DFT results

- arsenic(V) chloride (AsCl5) (P1): r2SCAN+D3 density 2.21 g/cc
- KAgC2 (P4/mmm): r2SCAN+rVV10 density 3.05 g/cc, formation energy ΔEcp relative to the most competing phases 386 meV atom⁻¹, cohesive energy 4.52 eV atom⁻¹
- Al3Li7SiAs (R3m): GGA-PBE density 1.98 g/cc, formation energy ΔEcp relative to the most competing phases 32 meV atom⁻¹, cohesive energy 2.77 eV atom⁻¹, electronic density of states at the Fermi level N(EF) 0.16 per eV per atom
- RbGd3S5 (Cmcm): GGA-PBE density 4.92 g/cc, formation energy ΔEcp relative to the most competing phases 43 meV atom⁻¹, cohesive energy 4.97 eV atom⁻¹